{"formula": "HgBe₂S₂Te", "sg": "P3m1, #156", "xc": "PET-OMAD-S (machine-learned potential)", "formation energy per atom [eV/atom]": -0.49}
{"formula": "cesium hafnium iodide (CsHfI₃)", "sg": "P6₃/mmc, #194", "xc": "GGA-PBEsol", "volume per atom [Å^3/atom]": 37.4}
{"formula": "Fe-Ru-Ga compound FeRu₂Ga", "sg": "Fm-3m, #225", "case": "at a pressure of 6 GPa", "xc": "GGA-PBEsol", "N(E) within ~0.2 eV of E_F [states/eV per atom]": 0.813, "Fermi-surface average of v_F [10⁵ m/s]": 3.078, "degree of spin polarisation around E_F [%]": 52.99, "polycrystalline shear modulus in the Voigt-Reuss-Hill approximation [GPa]": 120.2, "Hill Young's modulus E_H [GPa]": 314.2, "elastic stiffness c11 [GPa]": 375.1}
{"formula": "lead nickel chloride (PbNi₂Cl₆)", "sg": "P-31m, #162", "xc": "r²SCAN", "reciprocal of the direction-averaged inverse hole effective mass [mₑ]": 0.862, "maximum local spin moment [μB]": 1.583}